monoclinic HfZr2NbN4 (P2/m), oxygen on the nitrogen site (next to 2 Hf, 1 Nb and 3 Zr), on 1 of 16 sublattice sites by PBEsol+DMFT → largest paramagnetic-state d-shell local moment at long times 0.157 μB, largest instantaneous d-shell moment m_inst 1.616 μB
hexagonal HfNbCSn (P63mc), (10-10) face, 8.4-Å-thick slab by mBEEF → work function Φ 3.82 eV
tetragonal InSb2AlAs4 (I-4) by TM (remark: doubtful: it includes the strain energy of another functional's geometry) → heat of formation 0.19 eV per atom
antifluorite rubidium oxide, (110) face, 19.0-Å-thick slab by optB86b-vdW (remark: doubtful: it includes the strain energy of another functional's geometry) → γ_surf 0.38 J/m2
trigonal In5AlN3As3 (P31m) by GGA-PBEsol → electronic density of states near the Fermi level (within about 0.4 eV) 0.245 states/eV per atom
BaSrPd2P2 (P-3m1), (11-20) surface, 8.3 Å film by HISS (remark: doubtful: it includes the strain energy of another functional's geometry) → γ_surf 0.95 J/m2
Ni3Cu (P4/mmm), (110) surface, 7.0 Å film by MEAM (force field) → γ_surf 1.75 J/m2
RbAg3Se2 (P-3m1) by HSE → bulk elastic modulus 10 GPa
tetragonal HfTiIr2Co2Zn2 (P-4m2), neutral zinc on the hafnium site, 32-atom cell, chemical potentials of the pure elements by HSE (remark: doubtful: it includes the strain energy of another functional's geometry) → formation enthalpy 2.30 eV
hexagonal Hf6RuGa2 (P-62m), germanium on the gallium site, on 1 of 6 sublattice sites by GGA-PBEsol → substitution energy -0.66 eV
corundum-type V2O3 (R-3c), (10-11) surface, 6.0 Å film by HISS (remark: doubtful: it includes the strain energy of another functional's geometry) → γ_surf 2.06 J/m2
orthorhombic europium(II) hydride (Pnma), (010) face, 7.3-Å-thick slab by mBEEF → largest on-site spin moment 6.769 μB